{"formula": "tetragonal ordered Ga0.5Al0.5Sb", "sg": "P-4m2", "case": "(100) surface, thickness t = 6.5 Å", "xc": "PBEsol", "specific surface energy [J/m2]": 0.63}